Formula  Space group  Case  Theory  Remark  ΔE_sub [eV]
stannite-type copper zinc silicon sulfide  -  substitutional chlorine impurity at the sulfur site, 1 in every 16 substituted  GGA-PBEsol  doubtful  1.78
hexagonal ZrRhSn  P6̄2c, no. 190  substitutional iridium impurity at the rhodium site (9-fold site), 1 in every 12 substituted  r²SCAN  -  0.18
RuIr3  P63/mmc  Mn substituting for Ru, 1 in 6  GGA-PBEsol  -  -0.61
monoclinic ordered Sn₀.₂Ge₀.₆Si₀.₂  Cm, no. 8  substitutional indium impurity at the germanium site (site 1 of 6), 1 in every 18 substituted  SevenNet-l3i5 (machine-learned potential)  -  0.52
tetragonal Fe₆AlSi  P4/mmm, no. 123  substitutional gallium impurity at the silicon site, 1 in every 4 substituted  PET-OMat-S (machine-learned potential)  -  0.61
BaLaTe2  P4/mmm  Se substituting for Te (next to 4 Ba and 2 La), 1 in 16  r2SCAN+SOC  -  -0.61
Bi2WO6  P42/mnm  N substituting for O (2-fold site), 1 in 24  GGA-PBEsol  -  4.26
tetragonal TiAlN₂  I4̄2d, no. 122  substitutional zinc impurity at the aluminum site, 1 in every 8 substituted  GGA-PBEsol  -  1.50
monoclinic Hg₂Mo₂O₇  P2/c, no. 13  substitutional tungsten impurity at the molybdenum site, 1 in every 8 substituted  PET-MAD-S 1.6 (machine-learned potential)  -  -0.91
MgPb2SnSe4  P-1  Cl substituting for Se (next to 1 Mg, 3 Pb and 2 Sn), 1 in 16  LAK  doubtful: it includes the strain energy of another functional's geometry  -0.36
monoclinic Sc₄SbS₂  P2₁/m, no. 11  substitutional selenium impurity at the sulfur site, 1 in every 8 substituted  PET-MAD-S 1.6 (machine-learned potential)  -  0.79
orthorhombic Sr₄GaSi₃  Pmm2, no. 25  substitutional lead impurity at the gallium site, 1 in every 4 substituted  r²SCAN  -  -0.03
tetragonal ZnTa₂O₆ (zinc tantalate)  P4₂/mnm, no. 136  substitutional zirconium impurity at the tantalum site, 1 in every 8 substituted  r2SCAN+SOC  doubtful: it includes the strain energy of another functional's geometry  1.22
trigonal TiSi₂ (titanium disilicide)  P3₂12, no. 153  substitutional silver impurity at the titanium site, 1 in every 9 substituted  PET-MAD-S 1.6 (machine-learned potential)  -  3.65
rhombohedral Ca₄PdO₆  R3̄c, no. 167  substitutional nitrogen impurity at the oxygen site, 1 in every 24 substituted  MACE-MPA-0+D3(BJ) (machine-learned potential)  -  4.84
soluble anhydrite (calcium sulfate)  P6₄22, no. 181  substitutional vanadium impurity at the sulfur site, 1 in every 6 substituted  GGA-PBEsol  -  -0.01